DFT results

vdW-DF-cx predicts that a neutral missing tin atom (V$_\text{Sn}$) in IrSn$_4$ (C2/m, #12) (30-site supercell) has a density of states within about 0.4 eV of the Fermi level of 0.429 states/eV per atom.

DFT (PBEsol) gives the (110) surface of Al2CS (I-42d) (10.6 Å film) an electron affinity of 3.94 eV.

DFT (PBEsol) gives a (001) thin film of TaNb$_{11}$ (about 15 Å thick, with chromium in place of the outermost niobium) a density of states within about 0.2 eV of the Fermi level of 1.288 states/eV per atom, a spin polarisation near the Fermi level of 3.38 % and a largest spin moment on one atom of 2.347 μB.

hybrid DFT (HSE06) gives sulfur at the oxygen position (S$_\text{O}$) (2-fold site) in H$_8$CdCuO$_4$Cl$_4$ (P$\bar{1}$, #2) (1 in every 8 substituted) a calculated gap between filled and empty levels of 3.179 eV, a net spin moment of the cell of 2 μB and a largest spin moment on one atom of 0.716 μB.

DFT (PBEsol) gives a (110) film of MoCr (about 10 Å thick, with Ti for the outermost Cr) a density of states within about 0.2 eV of the Fermi level of 0.789 states/eV per atom.

hybrid DFT (HSE06) gives a (100)-oriented surface of Ba$_2$TiSe$_4$ (I4/mmm, #139) (4.9-Å-thick slab) (remark: doubtful: it includes the strain energy of another functional's geometry) a surface energy of 0.27 J/m².

vdW-DF gives a (11$\bar{2}$0)-oriented surface of Sr$_2$ScBiO$_6$ (R$\bar{3}$, #148) (11.6-Å-thick slab) (remark: doubtful: it includes the strain energy of another functional's geometry) a surface energy of 1.14 J/m².

MS1 gives Zn substituting for Ni in NiAl3 (Pnma) (1 in 8) (remark: doubtful) a density of states within about 0.4 eV of the Fermi level of 0.274 states/eV per atom.

hybrid DFT (HSE06) predicts that a (100)-oriented surface of Cs$_2$AgCuBr$_6$ (I4/mmm, #139) (14.8-Å-thick slab) has an electron affinity of 5.68 eV.

DFT (r2SCAN) predicts that indium at the nickel position (In$_\text{Ni}$) in NiTl$_2$OsO$_6$ (Fm$\bar{3}$m, #225) (1 in every 4 substituted) (remark: not the ground state) has a calculated gap between filled and empty levels of 0.000 eV.

hybrid DFT (HSE06) gives MgHgGePbP$_4$ (I$\bar{4}$, #82) a calculated band gap of 0.91 eV.

DFT (PBEsol) predicts that silver at the palladium position (Ag$_\text{Pd}$) in TiPt$_9$Pd$_2$ (P4/mmm, #123) (1 in every 4 substituted) has a substitution energy of 0.22 eV.

DFT (PBEsol) gives the (100) surface of NdRu2Ge2 (I4/mmm) (4.2 Å film) a work function of 4.31 eV.

DFT (r2SCAN) predicts that arsenic at the selenium position (As$_\text{Se}$) (site 1 of 2) in SrCa$_5$Se$_6$ (C2/m, #12) (1 in every 18 substituted) has a substitution energy of 3.14 eV.

evGW@r2SCAN gives rock-salt gallium mononitride a calculated widest gap near the Fermi level of 1.886 eV and a calculated gap between filled and empty levels of 1.886 eV. Experiment gives GaN (P63mc) a band gap of 3.36 eV (bulk).

r2SCAN+D3(BJ)-ATM gives Ca substituting for Sr in SrRh2B2N (I4/mmm) (1 in 5) a substitution energy of -0.16 eV.

DFT (r2SCAN) predicts that a neutral tin antisite on the niobium site (Sn$_\text{Nb}$) (14-fold site) in Nb$_6$FeSn$_2$ (P31m, #157) (supercell size: 27 atoms, reference: pure elements) has a formation energy of 0.57 eV.

MS0 predicts that Cd$_2$Be$_4$Se$_5$S (P1, #1) (remark: doubtful: it includes the strain energy of another functional's geometry) has an energy of mixing from CdBe2S3 and CdBe2Se3 in the Cc structure of 4.761 meV/atom.

vdW-DF2 gives the (010) surface of In3Al2P3Sb2 (Cm) (4.2 Å film) an ionization potential of 5.55 eV.

r2SCAN+SOC predicts that a neutral missing hafnium atom (V$_\text{Hf}$) (next to 3 C and 3 N) in Hf$_8$C$_5$N$_3$ (R$\bar{3}$m, #166) (32-site supercell) has a density of states within about 0.4 eV of the Fermi level of 0.113 states/eV per atom.

DFT-LDA predicts that a (010) thin film of thallous fluoride (about 9 Å thick, with indium in place of the outermost thallium) has an ionization potential of 5.77 eV.

MACE-MPA-0 (machine-learned potential) gives neutral interstitial xenon (Xe$_\text{i}$) in MnCr$_2$GeSe$_6$ (R3, #146) (supercell size: 30 atoms, reference: pure elements) a formation energy of 3.28 eV.

DFT (PBEsol) gives zirconium at the yttrium position (Zr$_\text{Y}$) in YCu$_3$Al$_2$ (Cmmm, #65) (1 in every 6 substituted) a density of states within about 0.4 eV of the Fermi level of 0.391 states/eV per atom.

DFT (r2SCAN) predicts that TiNi$_6$Al (P4/mmm, #123) has a lattice constant a of 3.564 Å, a lattice constant c of 7.017 Å, a density of 7.954 g/cm³, a mean distance to the nearest neighbour of 2.493 Å and a mean distance from Al to its 12 nearest neighbours of 2.497 Å.

HISS predicts that CrGaSe$_3$ (P$\bar{1}$, #2) has a calculated widest gap near the Fermi level of 1.680 eV, a calculated gap between filled and empty levels of 1.680 eV and a largest spin moment on one atom of 3.186 μB.

DFT-LDA predicts that a (100)-oriented surface of V$_5$Al (Cmmm, #65) (6.4-Å-thick slab) has a density of states within about 0.2 eV of the Fermi level of 1.284 states/eV per atom.

HSE06+D3(BJ) predicts that Br substituting for S in 2H-MoS2 (P63/mmc) (1 in 16) has a calculated widest gap near the Fermi level of 0.912 eV and a calculated gap between filled and empty levels of 0.000 eV.

DFT (r2SCAN) gives neutral interstitial boron (B$_\text{i}$) in Ti$_2$B$_3$ (Cmcm, #63) (50-site supercell) a largest shift of a host atom of 0.317 Å.

DFT (r2SCAN) predicts that the (110) surface of ScPt2In (P4/mmm) (12.1 Å film) (remark: doubtful) has a density of states within about 0.2 eV of the Fermi level of 0.426 states/eV per atom.

hybrid DFT (HSE06) predicts that Sc$_4$Si$_3$GeO$_{14}$ (P1, #1) (remark: doubtful: it includes the strain energy of another functional's geometry) has an energy of mixing from Sc2Si2O7 and Sc2Ge2O7 in the P21/c structure of 3.948 meV/atom.

DFT (PBEsol) predicts that Mn$_2$Zr$_2$CGe$_2$ (I4/mmm, #139) has a density of states within about 0.2 eV of the Fermi level of 0.644 states/eV per atom, a spin polarisation near the Fermi level of -12.94 %, a shear modulus (Hill average) of 105.7 GPa, a Young's modulus (Hill average) of 264.7 GPa, an elastic constant C11 of 348.4 GPa and an elastic constant C12 of 141.3 GPa.

hybrid DFT (HSE06) predicts that selenium at the sulfur position (Se$_\text{S}$) in Rb$_2$AgTaS$_4$ (P$\bar{1}$, #2) (1 in every 16 substituted) has a calculated widest gap near the Fermi level of 3.476 eV and a calculated gap between filled and empty levels of 3.476 eV.